With DFT (PBEsol), we obtain for tetragonal GaInLi2Se4 in I-4 (+3% [001] uniaxial strain, lateral dimensions fixed) a lowest zone-center optical phonon frequency (negative if imaginary) of 63.40 cm^-1, a mean high-frequency relative permittivity of 6.038, a n_avg (long-wavelength limit, mean over directions) of 2.457 and a ne − no of 0.117.

With r2SCAN meta-GGA, we obtain for MgLi2SiTe4 in I-42m (+2% uniaxial strain along [100], other dimensions held) a lowest zone-center optical phonon frequency (negative if imaginary) of 52.52 cm^-1, a mean high-frequency relative permittivity of 5.585 and a n_avg (long-wavelength limit, mean over directions) of 2.363.

With DFT (PBEsol), we obtain for trigonal BaBrLuO6 in P312 a lowest zone-center optical phonon frequency (negative if imaginary) of 35.39 cm^-1.

Calculations on hexagonal CoMoN2 in P6_3/mmc with HSE06 hybrid DFT yield a lowest zone-center optical phonon frequency (negative if imaginary) of 93.02 cm^-1.

Calculations on CaMgTl2Cl6 in R-3 with MACE-MPA-0 (machine-learned potential) yield a lowest zone-center optical phonon frequency (negative if imaginary) of 10.49 cm^-1.

Calculations on cubic Al3Co4Si4 in I-43m with DFT (PBEsol) yield a lowest zone-center optical phonon frequency (negative if imaginary) of -108.0 cm^-1.

Calculations on tetragonal AuLa2LiO2Se2 in P-4m2 (+2.4% (001) biaxial strain) with DFT (PBEsol) yield a lowest zone-center optical phonon frequency (negative if imaginary) of 31.31 cm^-1.

With PET-OMat-S (machine-learned potential), we obtain for HfRuCoP2 in I-4m2 a lowest zone-center optical phonon frequency (negative if imaginary) of 87.70 cm^-1.